DFT results

* Ir6 cluster on Ta(110), lowest form found, unreacted with the surface: RPBE (remark: the same calculation in r2SCAN+rVV10 missed its lab check) binding energy per atom against isolated adatoms (positive if bound) -0.17 eV, energy to detach one atom as an isolated adatom -0.14 eV, energy per atom relative to the bulk metal -0.92 eV, binding energy per atom against free atoms (positive if bound) 7.44 eV, energy to split into adsorbed clusters of 3 and 3 atoms 0.14 eV
* gaseous Ta(SiMe3)F4, name: tetrafluoro(trimethylsilyl)tantalum: ωB97M-V//ωB97X-D3(BJ) Ta 5d share of the extra electron's orbital in the relaxed anion 70 %, F 2p share of the extra electron's orbital in the relaxed anion 13 %, Ta 6s share of the extra electron's orbital in the relaxed anion 4 %, share of the extra electron's orbital in the relaxed anion that lies outside the free atoms' occupied shells 7 %, root-mean-square radius of the extra electron's orbital in the relaxed anion 1.6 Å
* dried non-crystalline SiO$_{2}$ with strained, surface-exposed Si and free OH at an areal density of 1.4 nm⁻², C atom (bonded to H and 2 C; C-C 1.37 to 1.44 Å) of intact adsorbed pyrrole, coverage 0.69 per nm²: PBEsol ΔSCF on r²SCAN+rVV10 geometries (remark: not checked against measurements; one small patch, and a learned potential made the glass; the surface is metastable, as it has a lower form; less sure, as electrons probably drifted into a level that the hole pulls down) core-level C 1s binding-energy shift (relative to C bonded to H and 2 C in gaseous pyrrole) 1.57 eV
* amorphous InGaZnO$_{4}$ with 6.9 OH groups/nm², surface Ga atom (bonded to 3 O, and to O of the adsorbate; 1.3 Å below the adsorbate-free surface's top heavy atom) beside intact adsorbed O3, coverage 0.86 per nm²: r²SCAN ΔSCF on r²SCAN+rVV10 geometries (remark: its lab check passed, but had no case like this; one small patch, and a learned potential made the glass; the surface is metastable, as it has a lower form; a bond of the surface opens) core-level Ga 2p3/2 binding-energy shift (relative to the substrate's own line) 0.46 eV, initial-state part of the Ga 2p3/2 shift (relative to the substrate's own line) 0.07 eV, final-state (screening) part of the Ga 2p3/2 shift (relative to the substrate's own line) 0.39 eV
* BHI(ads) → BI(ads) + H(ads) on the Mo(321) surface: r²SCAN+rVV10//rev-vdW-DF2 (remark: the same calculation in rev-vdW-DF2 missed its lab check; a lower path, on which other bonds change too, may exist; further bonds break past the saddle) activation barrier from the adsorbed reactant 0.70 eV
* KTaO$_{3}$ crystallized in a perovskite lattice, (001) film at 0% biaxial strain, space group Pm-3m: r²SCAN+rVV10 (remark: not checked against measurements) mean bond length of K 2.816 Å, shortest bond of K 2.816 Å, effective coordination number of K 12.0, largest displacement of K from its ideal site 0.00 Å, mean bond length of Ta 1.991 Å, shortest bond of Ta 1.991 Å
* CHCHCHCO/Rh(111): RPBE//rev-vdW-DF2 (remark: the same calculation in rev-vdW-DF2 missed its lab check) formation energy (against CH4(g), H2O(g) and H2(g)) 5.82 eV
* HfO$_{2}$ (hafnium oxide) (Pca2$_{1}$, #29), N$_\text{O}$–H$_\text{i}$ pair, in its lowest form at each charge: r2SCAN (remark: not checked against measurements) transition level above valence band (+2/0) 0.68 eV, pressure coefficient of the transition level's height above the valence band (+2/0) -13 meV/GPa, pressure coefficient of the transition level's depth below the conduction band (+2/0) 25 meV/GPa
* the reaction CHC* → C2* + H* on N/Ti-terminated TiN(100): optB88-vdW//rev-vdW-DF2 (remark: the same calculation in rev-vdW-DF2 missed its lab check) activation barrier from the adsorbed reactant 2.15 eV
* amorphous Si$_{3}$N$_{4}$ with surface densities of 4.3 NH$_{2}$ and 4.3 NH per nm², reaction N-H* + SiHCl3 → N-SiHCl2* + HCl, 1.16 nm² cell, gas at 10 Pa: transition-state theory on HSE06-D3(BJ)//r²SCAN+rVV10 (remark: r2SCAN+rVV10 missed its lab check on sticking probabilities; its edge-sharing tetrahedra may be unusually reactive; one patch of a glass that a learned potential made; the adsorbed by-product has given its proton to another atom; the slab has a lower form) log10 of the reverse rate constant in s⁻¹ (250 °C) 7.4
* zinc-blende BP (F-43m), interstitial Ti, with the pure elements as reservoirs: HSE06 (remark: a lower state may be missing; a hybrid suits this metal reservoir poorly; not checked against measurements) formation energy with Fermi level in mid gap 4.24 eV, most stable charge with Fermi level in mid gap 1 e, formation energy with Fermi level at valence band top (charge +2) 2.90 eV, formation energy with Fermi level at valence band top (charge +1) 3.26 eV, formation energy with Fermi level at valence band top (charge 0) 4.62 eV, formation energy with Fermi level at valence band top (charge -1) 6.37 eV
* gas-phase EI fragmentation PH$_{2}$(OH) + e⁻ → [PH(OH)]⁺ + H + 2e⁻: CCSD(T)//ωB97X-D3(BJ) (remark: not checked against measurements) thermochemical threshold energy at 0 K 11.54 eV
* Mn(CO)₅H(s), molecular crystal, space group C2/c, 4 formula units per primitive cell: PBE0-D4//rev-vdW-DF2 (remark: the same calculation in rev-vdW-DF2 missed its lab check on differences between like compounds; melting and decomposition are ignored; this method overstates metal-organics' vapor pressures, on average over tenfold) log10 of the vapor pressure in Pa (-100 °C) -2.5, log10 of the vapor pressure in Pa (-50 °C) 1.4, log10 of the vapor pressure in Pa (0 °C) 3.9, log10 of the vapor pressure in Pa (25 °C) 4.8, sublimation temperature at a vapor pressure of 1 Torr 235 K
* the reaction Ti(cyclo[CCHCHCHCH])Cl3* → TiCl3* + cyclo[CCHCHCHCH]* on Si-terminated TiSi(210) (axes b < c < a): harmonic transition-state theory on optB88-vdW//rev-vdW-DF2 (remark: the same calculation in rev-vdW-DF2 missed its lab check on barriers) log10 of the backward rate constant in s⁻¹ (300 °C, per site at unit coverages) 10.9
* clean W(110), MoCl5 adsorbed on a full inhibitor layer of acetylacetone (enol) (bound by Hacac → C5H7O2* + ½ H2; 2.7 per nm²), less one molecule per cell,, 1.48 nm² cell: r²SCAN+rVV10 shortest distance from the molecule's Cl to the surface's W 2.45 Å, shortest distance from the molecule's Mo to the surface's W 2.67 Å, height of the precursor's Mo above the undisturbed layer's top heavy atom -1.0 Å, net Bader charge of the adsorbed molecule -1.83 e
* additional calcium atom in the amorphous Si$_{4}$O$_{5}$N$_{2}$ matrix, charge +1, Fermi level at mid-gap, mean over cells' lowest sites: HSE06 on r²SCAN geometries (remark: not checked against measurements; a learned potential made the glass) solution energy (against a free Ca atom) -3.38 eV
* amorphous oxide of In and Zn in the atomic ratio 1:5, Zn atom (with a share of the trapped electrons; neighbours O at 1.96, 2.01 and 2.06 Å; nearest metal Zn at 2.48 Å; 3.6 Å from the defect) at interstitial H (charge -1; as a hydroxyl; nearest metals Zn at 2.4 Å, Zn at 2.5 Å, In at 2.6 Å, Zn at 2.7 Å and In at 2.9 Å): HSE06 on r²SCAN geometries (remark: such values missed their lab check; a learned potential made the glass; it may ionize in a larger cell; metals trap two of the electrons, and in HSE06 such forms are almost never as stable as charge +1) quadrupole coupling C_Q of ⁶⁷Zn -11.6 MHz, field-gradient asymmetry η 0.13
* Co (cobalt) (P6$_{3}$/mmc, #194), decohesion at a (0001) layer of silicon atoms substituting for cobalt, 4.78 Si per nm² or 1 per 4 primitive cells of the plane, neutral cell, cut between atomic planes 1.98 Å apart: r²SCAN+rVV10 on rescaled PBEsol geometries (remark: the same calculation in PBEsol missed its lab check) change in the relaxed work of separation per Si atom (its segregation energy from the crystal to the new surface, negative if it embrittles) -0.61 eV, relative change in the relaxed work of separation (from the pure crystal's) -9.1 %
* amorphous Al$_{2}$O$_{3}$ with 7.2 OH/nm², reaction C5H15N2Si* + H* → CH4 + C4H12N2Si* at a full inhibitor layer of tris(dimethylamino)(methyl)silane (bound by SiMe(NMe2)3 + H* → SiC5H15N2* + C2H7N; 1.8 per nm²), 1.11 nm² cell: r²SCAN+rVV10 (remark: one patch of a glass that a learned potential made; the slab has a lower form) H-C distance at the transition state (a bond that the reaction forms) 1.25 Å, Si-C distance at the transition state (a bond that the reaction breaks) 2.12 Å, O-H distance at the transition state (a bond that the reaction breaks) 1.46 Å, lower bound on the transition state's imaginary frequency 596 cm-1
* aqueous cleavage of the Si-O bond of Si(OSiH3)2(OH)-OSiH3 (a cluster model of SiO2) by water (helped by NH4⁺), 3 further explicit waters, etchant at 1 mol/L, associative path: r²SCAN-D4/SMD//B3LYP-D4 (remark: this method missed its lab check) Gibbs energy of the reactant complex relative to the separated reactants (25 °C) 20.5 kJ/mol, Gibbs energy of the first intermediate relative to the separated reactants (adduct, 25 °C) 77.6 kJ/mol, Gibbs energy of the second intermediate relative to the separated reactants (adduct, 25 °C) 74.4 kJ/mol, Gibbs energy of the product complex relative to the separated reactants (25 °C) 26.6 kJ/mol
* wurtzite AlN with Mg on 4.17% of the cation sites and Zr on 4.17% of the cation sites, stress-free, one quasi-random Al44Mg2Zr2N48 cell: r²SCAN+rVV10 effective coordination number of N 3.9, mean bond length of N 1.901 Å
* Ru(0001)-(1×1)-H with H in fcc sites, reaction Ru(EtCp)2 → Ru(EtCp)* + EtCp* (Ru(EtCp)2 = bis(ethylcyclopentadienyl)ruthenium), 1.01 nm² cell, gas at 10 Pa: transition-state theory on rev-vdW-DF2//r²SCAN+rVV10 (remark: this method missed its lab check on sticking probabilities; another reaction may be faster; crowded by its periodic images; the saddle may be that of another motion; with estimated vibrations) log10 of the rate constant of the reaction from the adsorbed state in s⁻¹ (250 °C) -7.1
* Si (silicon), Au$_\text{Si}$–F$_\text{i}$ pair, net spin 1 μB at charge +1 and 2 μB at charge 0: r2SCAN (remark: it has rearranged away from the named sites; the spin is unsure; such values missed their lab check) relaxation energy (charge +1, from the geometry of charge 0) 0.06 eV, Huang Rhys factor (charge +1, from the geometry of charge 0) 5.6, effective phonon energy (charge +1, along the +1/0 configuration coordinate) 11 meV, relaxation energy (charge 0, from the geometry of charge +1) 0.07 eV, Huang Rhys factor (charge 0, from the geometry of charge +1) 7.7, effective phonon energy (charge 0, along the +1/0 configuration coordinate) 10 meV
* gaseous Mo(MeCp)2, name: bis(methylcyclopentadienyl)molybdenum: ωB97M-V//ωB97X-D3(BJ) (remark: not checked against measurements) vertical electron affinity 0.28 eV, adiabatic electron affinity 0.38 eV, anion vertical detachment energy 0.54 eV
* the gas-phase dissociative electron attachment e⁻ + GaMe(OEt) → GaMe + OEt⁻: B2GP-PLYP-D3(BJ)//ωB97X-D3(BJ) (remark: not checked against measurements) thermochemical threshold energy at 0 K 0.76 eV
* Sc adatom on L12 Al$_{3}$Sc(100) (Al/Sc-terminated), ideal cut, lowest-energy termination: RPBE (remark: not checked against measurements; uses lower magnetic states in which it wasn't relaxed) effective formation energy (against the bulk, stoichiometric crystal at 300 °C) 2.43 eV
* Pb at the Σ5 (210)[001] symmetric tilt grain boundary in fcc Cu, most stable site, one solute atom per 0.86 nm²: r2SCAN shortest Pb-Cu distance from the solute 2.73 Å, Bader charge of the Pb solute 0.18 e, Voronoi volume of the Pb solute 15.2 Å³